r²SCAN gives TiSi2 in Fddd (C54 structure, axes b < a < c, in biaxial tension in (100), equal strains in the plane, free along its normal) a mean in-plane true stress (at 0.8% biaxial strain) of 3.58 GPa, a mean in-plane true stress (at 2% biaxial strain) of 8.37 GPa, a mean in-plane true stress (at 4% biaxial strain) of 14.9 GPa, a mean in-plane true stress (at 6% biaxial strain) of 19.9 GPa and a mean in-plane true stress (at 8% biaxial strain) of 23.5 GPa. HSE06 ΔSCF on r²SCAN+rVV10 geometries gives a Hf atom (in Cl3Hf; bonded to 3 Cl, and to O of the surface) of reacted HfCl4 (split into Cl3Hf (on O) and Cl (on Si)) on amorphous SiO$_2$ with 4.1 Si-CH$_3$ groups/nm² (coverage 0.69 per nm²) (remark: its lab check passed, but had no case like this; one small patch, and a learned potential made the glass; its calibration, in a metal, may not carry over; other products may be lower; less sure for a transition metal in a compound) a core-level Hf 4f7/2 binding energy (from the vacuum level of the adsorbate-free surface, calibrated to one measured line) of 22.77 eV. ωB97M-V//ωB97X-D3(BJ) predicts that the gas-phase DEA reaction TeO$_3$ + e⁻ → TeO$_2$⁻ + O (remark: not checked against measurements; unsure, as CCSD(T) disagrees) has a thermochemical threshold energy at 0 K of -0.62 eV. r²SCAN predicts that non-polar orthorhombic (Pbcn) HfO2 (clamped to the polar phase's (011) plane at +1% biaxial strain, in its own lowest orientation) (remark: not checked against measurements) has an energy relative to the polar Pca21 film of 83.4 meV per formula unit. r²SCAN+rVV10//rev-vdW-DF2 gives the reaction SiH2SiH2* → 2 SiH2* on Co/Si-terminated CoSi(100) precovered with 12.8 Si per nm² (1.17 nm² cell) (remark: the same calculation in rev-vdW-DF2 missed its lab check on clean surfaces' barriers; the slab's lower magnetic state isn't used) a reverse activation barrier from the separately adsorbed products of 1.14 eV and an energy of the transition state less that on the clean surface, both relative to the gas of 2.17 eV. PBE0-D3(BJ)/SMD//B3LYP-D4 with no outer waters gives aqueous complex formation ([Al(C$_5$H$_7$O$_2$)(H$_2$O)$_4$]^2+ + C$_5$H$_7$O$_2$^- = [Al(C$_5$H$_7$O$_2$)$_2$(H$_2$O)$_2$]^+ + 2 H$_2$O) (ligand, in any protonation state: acetylacetonate) (remark: the same calculation in ωB97M-V/SMD missed its lab check; the method's mean absolute error on like measurements is 8.8 log units) a log10 of the binding constant at 25 °C of 20.6. B3LYP-D4/C-PCM predicts that the transition state in the aqueous cleavage of the Ge-Te bond of GeH2(OH)-TeGeH3 (a cluster model of GeTe) by HCl (3 further explicit waters, etchant at 1 mol/L, its parts already together, direct path with no adduct; at this point: Ge-Cl forms and Ge-Te breaks) has a Ge-Te distance (bond to the leaving group) of 3.048 Å, a magnitude of the imaginary frequency of 37 cm-1, a Ge-Cl distance (forming bond) of 2.356 Å and an angle between the forming bond and the bond to the leaving group of 176 degrees. r²SCAN+rVV10 predicts that a shorted capacitor of polar (Pca21) Hf0.5Zr0.5O2 (001) between Ti-ended TiN(111) electrodes (8 cation planes thick, ordered alloy, at +2% biaxial strain, rock-salt TiN strained to fit the film, abrupt single-domain model, polarization counted from cubic fluorite, at the interface that the polarization points away from) (remark: not checked against measurements) has a distance from the film's outermost cations to the electrode's first plane of 2.74 Å, a buckling of the electrode's first plane of 0.19 Å, a Bader charge of the nearer half of the electrode of 6.00 e/nm², a mean Bader charge of the film's outermost O of -1.41 e and a greatest height of the film's O beyond its outermost cations of 1.64 Å. scalar-relativistic CCSD(T) predicts that a pair of neutral K and V atoms in vacuum (lowest electronic state found, head-on collision, by centre-of-mass energy) (remark: not checked against measurements; less sure, as one determinant describes the pair poorly) has a distance of closest approach (at 1 eV) of 2.171 Å and a distance of closest approach (at 3 eV) of 1.858 Å. PBE0-D3(BJ)//ωB97X-D3(BJ) predicts that gaseous IrBr4⁺ (singlet, cation of: iridium tetrabromide) has an electronic energy of the triplet relative to the singlet of 0.43 eV. RPBE//r²SCAN+rVV10 predicts that the reaction SiMe3(NMe2) → C5H14NSi* + H* (by C-H scission; SiMe3(NMe2) = (dimethylamino)trimethylsilane) on Co(0001)-(1×1)-H with H in fcc sites (0.84 nm² cell) (remark: not checked against measurements; its electronic state is in doubt) has a reaction energy (from the separated reactants to the adsorbed products, with the surface annealed) of 2.27 eV. ωB97M-V//ωB97X-D3(BJ) gives the gas-phase dissociation Cu(nacnac)(PH3) → Cu(PH3) + nacnac (nacnac: N,N'-dimethyl-2,4-pentanediiminato) (remark: not checked against measurements) a bond dissociation energy at 0 K of 4.13 eV. r²SCAN gives La/Nb co-substituted Pca2₁ ZrO$_2$ (La on 6.25% of cation sites, Nb on 6.25% of cation sites) ((001) film at -2% biaxial strain, one quasi-random Zr28La2Nb2O64 cell, single domain, axis 1 the long one and 3 along the polarization as counted from fluorite) (remark: not checked against measurements) a piezoelectric constant e33 of -1.04 C/m², a piezoelectric constant e31 of -1.24 C/m², a piezoelectric constant e32 of -1.84 C/m², a piezoelectric constant e15 of -0.09 C/m² and a piezoelectric constant e24 of 1.00 C/m². rev-vdW-DF2 gives a single zinc solute atom on a substitutional site 2.1 Å below the (0001) surface of ruthenium (remark: this method missed its lab check on pure metals) a substitution energy (Zn taken from solid Zn, Ru returned to solid Ru) of 0.49 eV and a segregation energy (from the like site 4.2 Å deep, negative if this site is favored) of 0.00 eV. LC-ωPBE-D3(BJ)/SMD//B3LYP-D4 with no outer waters and a literature proton hydration energy gives [MoO(OH)$_4$]⁻ + H$_2$O = [MoO(OH)$_5$]²⁻ + H⁺ (aqueous) (remark: the same calculation in ωB97M-V/SMD missed its lab check; the method's mean absolute error on like measurements is 4.1 log units) a pKa at 25 °C of 25.5. r²SCAN gives an O atom (bonded to 2 In and 1 Zn at 1.91 to 2.19 Å) in amorphous InGaZnO4 of low density (5.53 g/cm³) (defect-free, quenched sample 6) (remark: such values missed their lab check; a learned potential made the glass; the sign means little, as η is near 1) a quadrupole coupling C_Q of ¹⁷O of 2.01 MHz and a field-gradient asymmetry η of 0.93. HSE06 predicts that RuAl6 in Cmcm (r2SCAN structure, axes b < a < c) has a product ρλ of resistivity and mean free path (constant mean free path, along a) of 72.1 ×10⁻¹⁶ Ω m², a product ρλ of resistivity and mean free path (constant mean free path, along b) of 16.6 ×10⁻¹⁶ Ω m², a product ρλ of resistivity and mean free path (constant mean free path, along c) of 21.9 ×10⁻¹⁶ Ω m² and a product ρλ of resistivity and mean free path (constant mean free path, from the conductivity's mean over directions) of 25.0 ×10⁻¹⁶ Ω m². r²SCAN+rVV10//rev-vdW-DF2 predicts that CHCHCHCHCHCH/Rh(111) (remark: the same calculation in rev-vdW-DF2 missed its lab check; the slab's lower magnetic state isn't used) has a formation energy (against CH4(g) and H2(g)) of 5.27 eV. HSE06 on r²SCAN geometries predicts that Pt replacing Ge at a full screw dislocation in Ge in Fd$\bar{3}$m (Burgers vector 1/2⟨110⟩, line along ⟨110⟩, core structure: glide set, reconstructed with a double period, one defect per 16.1 Å of line) (remark: not checked against measurements; an electronic state is unsure) has a most stable charge state (at the core, Fermi level 48% of the way up the gap) of 0.00 e, a most stable charge state (in the bulk, Fermi level 48% of the way up the gap) of 0.00 e, a transition level above the bulk valence band (+1/0, in the bulk) of 0.08 eV, a transition level above the bulk valence band (0/-1, in the bulk) of 0.47 eV and a transition level above the bulk valence band (-1/-2, in the bulk) of 0.67 eV. rev-vdW-DF2//r²SCAN+rVV10 predicts that the reaction SiHCl3(g) → SiHCl2* + Cl* (dissociative adsorption; the two halves go to the two atoms of one dimer) at whichever two nearby dimer atoms give the lowest path (bare Ge and bare Ge) on clean germanium-terminated silicon (001) surface, 2×1 (2.36 nm² cell) (remark: r2SCAN+rVV10 missed its lab check on barriers) has an activation barrier (from the adsorbed state) of 0.39 eV, a transition-state energy (relative to the separated reactants) of 0.00 eV, a reverse barrier of 1.47 eV and an overall barrier (largest rise from any state to a later one) of 0.39 eV. ωB97M-V//ωB97X-D3(BJ) gives the gas-phase dissociative ionization e⁻ + Mn(MeCp)(CO) → Mn(CO)⁺ + MeCp + 2 e⁻ (remark: not checked against measurements) a thermochemical threshold energy at 0 K of 9.86 eV. r²SCAN-D4//ωB97X-D3(BJ) gives the unimolecular decomposition of TiCl$_3$I(g) to TiCl$_2$I(g) and Cl(g) (remark: not checked against measurements) a bond dissociation energy at 0 K of 4.16 eV. r²SCAN predicts that a Zn atom (bonded to 4 O; 2.72 Å from the defect) at interstitial H (charge +1; as a hydroxyl; nearest metals Zn at 2.4 Å, Zn at 2.6 Å, Zn at 2.6 Å, Zn at 2.6 Å and Zn at 2.7 Å) in In-Zn-O in the amorphous phase (In:Zn at. ratio 1:2) (remark: not checked against measurements; a learned potential made the glass; the structure isn't a minimum in HSE06; without the cell's charged background, about 0.2 eV higher per unit of positive charge; with the core hole its sign may differ) has an initial-state Zn 1s binding-energy shift (relative to its element's mean in the defect-free film) of 0.23 eV and an initial-state Zn 1s binding-energy shift (relative to the same atom without the defect) of 0.04 eV. B2GP-PLYP-D3(BJ)//ωB97X-D3(BJ) predicts that the ion-pair process e⁻ + W(CO)$_4$(PH$_3$) → [W(CO)$_3$(PH$_3$)]⁻ + [CO]⁺ + e⁻ (gas phase) (remark: not checked against measurements) has a thermochemical threshold energy at 0 K of 14.53 eV.